When Ca on Zr's site next to Cl on O's site in monoclinic ZrO2 (space group P21/c) (charge -2, spin 1/2, on the O site with 3 Zr at a mean 2.09 Å, about C1 symmetry, nucleus: Zr with 7 O at 2.06 to 2.29 Å, 5.56 Å from the atom with the most spin) is calculated with r2SCAN on HSE06 geometries, the net spin on the atom (in its Voronoi cell) is 0.007 electrons.
We ran transition-state theory on RPBE//r2SCAN+rVV10 on the reaction AsH3(g) → AsH2* + H* (dissociative adsorption; AsH2 goes to the Al atom and H to the N atom) at two bonded surface atoms (bare Al and bare N) on adsorbate-free AlN(10-10) (simulation box cross-sectional area: 1.23 nm2) (remark: r2SCAN+rVV10 missed its lab check on barriers) and found that its log10 of the rate of crossing the barrier in s⁻¹ (from the gas at 1 Torr, per free site, 1100 °C) is 2.3, its log10 of the rate of crossing the barrier in s⁻¹ (from the gas at 1 Torr, per free site, 1350 °C) is 2.6 and its log10 of the rate of crossing the barrier in s⁻¹ (from the gas at 1 Torr, per free site, 1600 °C) is 2.9.
We ran ωB97X-D3(BJ) on the reactant complex of the gas-phase ligand exchange WH2Cl3 + AlH3 → WH3Cl2 + AlH2Cl (doublet) and found that its Al-Cl distance (bond that the reaction forms) is 3.32 Å and its Al-Cl Mayer bond order (bond that the reaction forms) is 0.02.
When B_O in rhombohedral ZnInGaO4 (indium gallium zinc oxide) (space group R3m, No. 160) (ordered configuration, O site coordinated by 3 Ga and 1 Zn, q = +3, off-site B resembling an interstitial next to a vacancy) is calculated with r2SCAN (remark: its structure depends on the supercell's size), the distance from B to Ga (the nearest Ga among the neighbors of B and of its starting site) is 3.06 Å, the stretching force constant between B and Ga (the nearest Ga among the neighbors of B and of its starting site) is 0.7 eV/Å², the distance from B to Zn (the nearest Zn among the neighbors of B and of its starting site) is 3.17 Å, the stretching force constant between B and Zn (the nearest Zn among the neighbors of B and of its starting site) is 2.4 eV/Å², the distance from B to Ga (the 2nd nearest Ga among the neighbors of B and of its starting site) is 3.81 Å and the stretching force constant between B and Ga (the 2nd nearest Ga among the neighbors of B and of its starting site) is 0.5 eV/Å².
We ran RPBE on r2SCAN geometries on Sc diffusion via vacancies in orthorhombic ZrSi2 (zirconium disilicide) (space group Cmcm, No. 63) (replacing Zr, paired with a vacancy on the Zr sublattice, axis lengths c < a < b) (remark: the same calculation in r2SCAN missed its lab check) and found that its activation energy of diffusion at a fixed vacancy concentration is 4.88 eV.
When wurtzite AlN with 8.33% Ca and 8.33% Zr on the cation sublattice (biaxially strained (-3%) (0001) film, single Al40Ca4Zr4N48 SQS, coherent polarization reversal through the layered hexagonal phase) is calculated with LDA (remark: not checked against measurements), the switching barrier is 558.7 meV per formula unit, the energy of the reversed state relative to the start, with the dopants left in place is 18.1 meV per formula unit and the spontaneous polarization (half the charge switched along c) is 139.9 μC/cm².
When the surface reaction ZrBr4* + AlI3* → AlBrI3* + ZrBr3* on Al-terminated D0_23-ZrAl3(110) is calculated with optB88-vdW//rev-vdW-DF2 (remark: this method puts whole depositions too far uphill), the reaction energy (each species adsorbed separately) is 1.40 eV.
When Va_O–H_i in zircon-type ZrSiO4 (charge -3, C1 symmetry, local vibrational mode: the 3rd highest of 3, in a phonon gap) is calculated with PBEsol at r2SCAN's lattice (remark: its lab check passed, but had no case like this; may lie within the host's longitudinal optical band), the harmonic wavenumber is 695 cm-1.
We ran TASK on an O vacancy with 2 neighboring O replaced by 2 N, near the a-HfO2/a-SiO2 interface (1.2 Å into the a-HfO2 from interface 1) (remark: one site in one model; a metastable level in HSE06; a nearby site is lower; a lower state of another sort isn't counted; the same calculation in HSE06 missed its lab check) and found that its transition level above valence band of amorphous HfO2 (+1/0) is 0.94 eV.
When the reaction Ru(Me-amd)2* + O* → Ru(CH3NC(CH3)NCH2)(Me-amd)* + OH* on Ru(10-15) (Me-amd: N,N'-dimethylacetamidinate) is calculated with optB88-vdW//rev-vdW-DF2 (remark: this method puts whole depositions too far uphill), the reaction energy (each species adsorbed separately) is 0.24 eV.
We ran PBEsol on rescaled r2SCAN geometries on one C atom captured by the Ta monovacancy in hexagonal Ta5N6 (space group P6_3/mcm, No. 193) (the lowest of the inequivalent Ta sites, C next to 1 N, host N/Ta displaced off the lattice sites, including the vacancy's formation, C taken from diamond, removed Ta referred to the pure element) (remark: not checked against measurements; the real crystal is probably full of vacancies, unlike this ideal one; a site further from the vacancy may bind it more) and found that its solution energy (without zero-point energy) is 5.14 eV.
We ran HSE06 on r2SCAN geometries on an O atom (bonded to 2 In and 1 Ga at 1.81 to 2.24 Å) in amorphous In-Ga-Zn oxide (In:Ga:Zn = 5:1:3) (defect-free, quenched sample 5) (remark: such values missed their lab check; a learned potential made the glass; the sign means little, as η is near 1) and found that its quadrupole coupling C_Q of ¹⁷O is -2.79 MHz.